Simulation summary

Formula  Symmetry  Case  Theory  Remark  Result
tetragonal Li2AgNaS2  P-4m2  -  PBE+D3(BJ)  -  energy of mixing from NaLiS and AgLiS in the F-43m structure 6.087 meV/atom
rhombohedral Hf5SiN8  R-3m  -  DFT (LDA)  doubtful: it includes the strain energy of another functional's geometry  formation energy -2.0 eV per atom
orthorhombic AlPtCoTi  Pmmm  -  DFT-PBEsol  -  formation energy -0.7 eV per atom
orthorhombic ordered Ta0.5Nb0.5Al3  Cmmm  neutral Nb-on-Ta antisite defect, 32-atom cell, μi = μi(pure element)  DFT (LDA)  doubtful: it includes the strain energy of another functional's geometry  formation energy -0.5 eV
hexagonal CrSi2  P6422  P atom occupying a Si lattice site, 1 of 18 replaced  DFT-PBE  -  net spin moment of the cell 0.993 μB; largest spin moment on one atom 0.349 μB
osbornite (TiN)  -  (001) surface plane, 4.2 Å thick  DFT-PBE  doubtful: it includes the strain energy of another functional's geometry  surface energy 1.3 J/m²
MgGeO2  Pnma  (001) surface, 10.1 Å film  DFT-PBEsol  -  calculated band gap 1.8 eV
CrFeTe2  P-3m1  (11-20) surface, 4.0 Å film  DFT-PBEsol  -  work function 4.3 eV
hexagonal GeSb4Te7  -  neutral Te monovacancy (site 1 of 4), 36 atoms/cell  rev-vdW-DF2  -  mean outward shift of the defect site's first shell of neighbours -0.159 Å; largest shift of a host atom 0.163 Å
tetragonal BiCuOTe  P4/nmm  (100) surface plane, 8.1 Å thick  DFT-PBE  -  surface energy 0.3 J/m²
monoclinic PtIrGeSi  P21/m  (010) surface plane, 7.2 Å thick  DFT (LDA)  doubtful: it includes the strain energy of another functional's geometry  surface energy 2.0 J/m²
CsCl-type LiMg  -  (110) surface plane, 19.4 Å thick  DFT-PBEsol  -  density of states within about 0.2 eV of the Fermi level 0.488 states/eV per atom